Simulation summary

Al3Ni2Cr in P4/mmm, +2% biaxial strain in the (001) plane / r²SCAN (remark: not the ground state) / strain perpendicular to the (001) plane -3.117 %
HgCdBeSe3 in P3m1 / MACE-MPA-0 (machine-learned potential) / bulk modulus B0 50 GPa